First-principles data

Calculations on alpha-quartz silica [P3₁21] (at 5 GPa) with DFT (PBE) yield a lowest optical-branch frequency at the BZ center (negative for an imaginary mode) of 137.5 cm-1.